Simulation summary

| crystal | space group | case | method | formation enthalpy [eV/atom] |
|---|---|---|---|---|
| Li8Ba2Cd9 | R-3m, #166 | nonmagnetic calculation | r2SCAN | -0.2 |
| magnesium hexafluorostannate | R-3, #148 | - | r2SCAN | -3.2 |
| KNdRu4P4 | C2/m | - | PBEsol | -0.8 |
| RbSrCl3 | Pnma, #62 | - | r²SCAN+rVV10 | -2.7 |
| YScS3 | Pnma, #62 | - | r²SCAN+rVV10 | -2.3 |
| RbLiMn2P2 | P4mm, #99 | - | r²SCAN+rVV10 | -0.7 |
| RuRh2AgZn4 | I4/mmm | - | r2SCAN | -0.2 |
| Ba2LuWO6 | Fm-3m, #225 | - | r2SCAN | -3.1 |
| K4Na2Al2H11 | P4mm, #99 | - | r2SCAN | -0.3 |
| NiIrO3 | P-1, #2 | - | r2SCAN | -0.9 |
| KBaHgBi | Pbcm, #57 | - | r2SCAN | -0.7 |
| Hf2ZrN | P63/mmc, #194 | - | r2SCAN | -1.0 |
| YbHf2Ta3Ge3 | I4/mmm, #139 | - | r2SCAN | -0.6 |
| ScHS | P-6m2, #187 | - | HSEsol | -1.6 |
| CoGeTe | P21/c, #14 | - | PBE | -0.2 |
| Be5Cl6F4 | I-4, #82 | - | r2SCAN | -2.4 |
| Be7Nb2MoN10 | Cm | - | r2SCAN | -1.0 |
| CaNiSb | Pnma, #62 | - | PBE | -0.7 |
| ScTi3Fe8 | P3m1, #156 | - | r2SCAN | -0.2 |
| CrB2O4 | I-4 | - | r²SCAN+U | -2.4 |
| MgMnNiGa | F-43m, #216 | - | r2SCAN | -0.2 |
| Sc2Rh2In | P4/mbm, #127 | - | r2SCAN | -0.8 |
| Cd2PtS4 | Cmmm | - | r²SCAN+rVV10 | -0.6 |
| Y2V2O7 | Fd-3m, #227 | - | r²SCAN+U | -3.2 |